DFT results

crystal  symmetry  functional  energy of formation [eV/atom]
cubic CaCdSi  F-43m, no. 216  r2SCAN meta-GGA  -0.36